Calculations on LaSnO [P4/nmm, no. 129] with DFT-r2SCAN yield a D(E) averaged from about 0.2 eV below to about 0.2 eV above EF of 0.230 states/eV per atom.
Calculations on Cl substituting for O (site 4 of 5) in NaNb3O8 [Pmmn] (1 in 32) with DFT-r2SCAN yield a unit-cell parameter a of 3.874 angstrom, a lattice parameter b of 8.802 angstrom, a c-axis length of 10.26 angstrom, an average distance from the dopant site to its 2 nearest neighbors of 2.362 angstrom and a per-atom volume change ΔV/V0 of 2.437 %.
With DFT-r2SCAN, we obtain for a neutral Cd antisite on the Mn site (6-fold site) in cubic quadruple perovskite Mn7CdO12 (40-atom cell) an avg. 1NN radial relaxation around the defect (+ outward, − inward) of 0.208 angstrom and a maximum host-atom displacement of 0.463 angstrom.
With HISS+SOC, we obtain for a sheet of ordered W0.8Mo0.2S1.2Te0.8 [Cm, no. 8] (2 layers) (remark: doubtful) an ionization energy of 4.5 eV.
Calculations on the (10-10) surface of CaZnO2 [P3121] (15.7 Å film) with DFT-r2SCAN yield an ionization energy of 4.7 eV.
Calculations on the neutral In self-interstitial in MgAu6In [P-6m2, no. 187] (24-atom cell) with DFT-PBEsol yield a D(E) averaged from about 0.4 eV below to about 0.4 eV above EF of 0.253 states/eV per atom.
With DFT-PBEsol, we obtain for Cu substituting for Ru in hcp Ru [P63/mmc] (under +1.6% of biaxial strain in the (0001) plane, 4.17% Cu) a D(E) averaged from about 0.4 eV below to about 0.4 eV above EF of 0.880 states/eV per atom.
With HISS, we obtain for YZrSe3 [P21/m, no. 11] a calculated electronic band gap of 0.0 eV.